{"formula": "hexagonal InZr4N3", "sg": "P63/mmc", "case": "oxygen at the nitrogen position (site 2 of 2), site fraction 1/18", "xc": "r²SCAN", "substitutional energy [eV]": -1.1}
{"formula": "InAlBAs3", "sg": "Pm", "xc": "HSE06", "theoretical electronic band gap [eV]": 0.5}
{"formula": "monoclinic ZnCd4S3Se2", "sg": "Cm", "case": "neutral interstitial hydrogen, 30-atom supercell", "xc": "r²SCAN", "largest host-atom relaxation distance [Å]": 0.740}
{"formula": "monoclinic SiO2", "sg": "C2/m", "case": "aluminum at the silicon position (site 2 of 3), site fraction 1/12", "xc": "PBEsol", "total spin magnetic moment of the cell [μ_B]": 1, "highest spin magnetic moment among all atomic sites [μ_B]": 0.134}
{"formula": "monoclinic V2CaO6", "sg": "C2/m", "case": "sulfur at the oxygen position (site 1 of 3), site fraction 1/36", "xc": "r²SCAN", "substitutional energy [eV]": 2.8}
{"formula": "tetragonal AuRh2Hf2", "sg": "P4/mbm", "case": "(100)-oriented surface, d_slab = 11.0 Å", "xc": "BEEF-vdW", "work function Φ [eV]": 4.1}
{"formula": "tetragonal Pb3BaS4", "sg": "P4/mmm", "xc": "M06-HF", "theoretical electronic band gap [eV]": 6.3}
{"formula": "rhombohedral TcNa2I6", "sg": "R-3", "case": "two-dimensional crystal, 1L", "xc": "r²SCAN", "remark": "doubtful: it includes the strain energy of another functional's geometry", "ΔEf [eV/atom]": -0.8}
{"formula": "trigonal V5Ba5O14", "sg": "P-3m1", "case": "carbon at the oxygen position (2-fold site), site fraction 1/14", "xc": "r²SCAN+D3(BJ)-ATM", "remark": "doubtful: the average over energy may be far from the value at the Fermi level itself, and can even change the other way", "density of states N(E) averaged over approximately EF ± 0.4 eV [states/eV per atom]": 0.214, "spin polarisation near the Fermi level [%]": 90.19}
{"formula": "cubic PdRuP", "sg": "F-43m", "case": "(110)-oriented surface, d_slab = 9.8 Å", "xc": "SCAN+rVV10", "work function Φ [eV]": 4.8}
{"formula": "cubic Co2La", "sg": "Fd-3m", "xc": "PBEsol", "density of states N(E) averaged over approximately EF ± 0.4 eV [states/eV per atom]": 1.472, "highest spin magnetic moment among all atomic sites [μ_B]": 0.203}
{"formula": "cubic Ag7Cr", "sg": "Fm-3m", "xc": "r²SCAN", "density of states N(E) averaged over approximately EF ± 0.4 eV [states/eV per atom]": 0.287, "spin polarisation near the Fermi level [%]": -9.22, "highest spin magnetic moment among all atomic sites [μ_B]": 4.179}
{"formula": "tetragonal AlGaPt6", "sg": "P4/mmm", "xc": "r²SCAN", "average volume per atom [Å^3/atom]": 15}
{"formula": "Ta3Nb2Au", "sg": "P4/mmm", "case": "neutral Nb-on-Au antisite, 24-atom cell, from the pure elements", "xc": "TPSS", "remark": "doubtful: it includes the strain energy of another functional's geometry", "defect formation enthalpy ΔHf [eV]": -0.1}
{"formula": "rhombohedral Y8GeAs3Te4", "sg": "R-3m", "case": "phosphorus at the tellurium position (site 1 of 2), site fraction 1/8", "xc": "LDA", "density of states N(E) averaged over approximately EF ± 0.4 eV [states/eV per atom]": 0.299}
{"formula": "cubic Al2CuNi", "sg": "Fm-3m", "xc": "PBEsol", "elastic modulus C44 [GPa]": 117.3, "Poisson's ratio from the Hill-averaged bulk and shear moduli": 0.312, "longitudinal sound velocity vl (polycrystalline) [km s⁻¹]": 6.379, "transverse wave speed cT in a polycrystalline solid [km s⁻¹]": 3.335, "Debye characteristic temperature from elastic data [K]": 482.1}
{"formula": "Re3CdGe2", "sg": "P6/mmm", "xc": "r²SCAN", "average volume per atom [Å^3/atom]": 18}
{"formula": "tetragonal SnAl2Te", "sg": "I-42d", "xc": "TASK", "hole conductivity effective mass (directional harmonic mean) [m0]": 0.527}
{"formula": "SrAu2ZnSn", "sg": "I-4m2", "xc": "r²SCAN+SOC", "density of states N(E) averaged over approximately EF ± 0.2 eV [states/eV per atom]": 0.476}
{"formula": "monoclinic Sc5Y3N8", "sg": "Cm", "case": "neutral interstitial nitrogen, 32-atom supercell", "xc": "LDA", "theoretical HOMO-LUMO energy gap ΔEHL [eV]": 0.000}
{"formula": "SnPb2S3", "case": "slab cut parallel to the (100) plane, slab thickness ca. 8 Å, Miller indices {110} in the underlying cubic lattice, Cd substitution at the outermost Pb positions", "xc": "HISS+SOC", "IP [eV]": 5.5}
{"formula": "trigonal PtRhSr6", "sg": "P-31c", "case": "neutral rhodium vacancy, 32-atom supercell", "xc": "r²SCAN", "mean outward relaxation of the nearest neighbours around the defect [Å]": 0.131, "largest host-atom relaxation distance [Å]": 0.132}
{"formula": "monoclinic CrScNa2O4", "sg": "P2/m", "xc": "LDA", "highest spin magnetic moment among all atomic sites [μ_B]": 2.975}
{"formula": "monoclinic ThLi2Rb2O4", "sg": "C2/m", "xc": "r²SCAN", "lattice parameter along the a axis [Å]": 12.78, "lattice constant b [Å]": 3.624, "c-axis length [Å]": 6.735}
{"formula": "CsRb2Ag3As2", "sg": "R-3m", "xc": "PET-MAD-S 1.6+D3(BJ) (machine-learned potential)", "Hill shear modulus [GPa]": 11.32, "isotropic Young's modulus in the Voigt–Reuss–Hill (VRH) scheme [GPa]": 29.57, "elastic modulus C11 [GPa]": 39.35, "elastic modulus C12 [GPa]": 15.33, "elastic modulus C13 [GPa]": 18.64, "elastic modulus C33 [GPa]": 45.57}
{"formula": "tetragonal Ni2PtCo", "sg": "I-4m2", "case": "(100)-oriented surface, d_slab = 7.2 Å", "xc": "HISS", "remark": "doubtful: the cells may be in different spin or electronic states, so their differences needn't come from the stated change", "work function Φ [eV]": 4.2}
{"formula": "AlIrLa", "case": "slab cut parallel to the (010) plane, ca. 8 Å thick, in the ordered crystal's own setting, outermost Al sites occupied by Ga", "xc": "MS0", "work function Φ [eV]": 3.0}
{"formula": "trigonal Pd8YCaB2", "sg": "P-31m", "case": "neutral yttrium antisite on the palladium site (13-fold site), 36-atom supercell", "xc": "LDA", "density of states N(E) averaged over approximately EF ± 0.4 eV [states/eV per atom]": 0.362}
{"formula": "hexagonal AlAuNb", "sg": "P63/mmc", "xc": "vdW-DF-C09", "density of states N(E) averaged over approximately EF ± 0.4 eV [states/eV per atom]": 0.739}
{"formula": "monoclinic RhSr3C3P2N", "sg": "Pm", "xc": "PET-OMat-S (machine-learned potential)", "ΔEf [eV/atom]": -0.4}
{"formula": "CuAg2Mg", "case": "slab cut parallel to the (110) plane, ~11 Å thick, outermost Ag replaced by Au", "xc": "PBEsol", "work function Φ [eV]": 4.4}
{"formula": "tetragonal ZnPd2Fe", "sg": "P4/mmm", "xc": "PBEsol", "longitudinal sound velocity vl (polycrystalline) [km s⁻¹]": 5.243, "transverse wave speed cT in a polycrystalline solid [km s⁻¹]": 2.729, "Debye characteristic temperature from elastic data [K]": 382.0}